DFT results

r2SCAN predicts that Ba$_{3}$Pt$_{2}$In$_{9}$ in Immm, orthorhombic has an Im ε$_{inter}$ at ħω = 3 eV of 12 and an Im ε$_{inter}$ at ħω = 5 eV of 5.3.

r2SCAN predicts that Rb2KIrO6 in Fm-3m has a band gap E$_{g}$ neglecting spin-orbit coupling (r2SCAN) of 0.64 eV.

r2SCAN predicts that the Mössbauer signal from 193Ir nuclei in ScIrCuSn in F$\bar{4}$3m, cubic has an Ir Mössbauer isomer shift with respect to iridium metal of 0.34 mm/s and an Ir Mössbauer ΔE$_{Q}$ of 0.00 mm/s.

r2SCAN+rVV10 gives YPTeSe$_{3}$ in P$\bar{1}$, triclinic an average electron effective mass of 0.87 m0.

r2SCAN predicts that CrPd$_{4}$Au$_{3}$ in Pmma, orthorhombic has a calculated band gap with SOC of 0.00 eV.

r2SCAN+U predicts that PbFeNpO6 in P-31c has a volume per atom of 14.8 Å3/atom.

r2SCAN predicts that Sr$_{7}$Nb$_{6}$O$_{21}$ in R$\bar{3}$, rhombohedral has a shear modulus μ of 73.4 GPa, an E-modulus of 188 GPa, a Poisson's coefficient ν of 0.28, a D$_{calc}$ of 5.54 g/cm3, a B of 142 GPa and an A^U of 0.09.

r2SCAN gives Y$_{5}$PdGa$_{2}$ in Pbam, orthorhombic a spectral width of the hyperbolic regime of 0.00 eV and an average interband ε₂ between 800 and 2500 nm of 35.

HSE06 predicts that RbK2HoV2O8 in P-3m1 (remark: 4f levels left out) has a calculated electronic band gap of 4.98 eV.

r2SCAN+rVV10 gives Ag$_{2}$SiTeS$_{4}$ in P1, triclinic an energy separation ΔE to the next valence band of 0.27 eV.

r2SCAN predicts that LiGdRhSb in F$\bar{4}$3m, cubic has a net magnetic moment μ of 0.00 μB/atom.

r2SCAN gives Sr$_{3}$TeO$_{6}$ in P$\bar{1}$, triclinic a mean Bader basin volume V$_{Bader}$ of Sr of 16.4 Å3, a mean Bader basin volume V$_{Bader}$ of Te of 8.4 Å3 and a mean Bader basin volume V$_{Bader}$ of O of 14.5 Å3.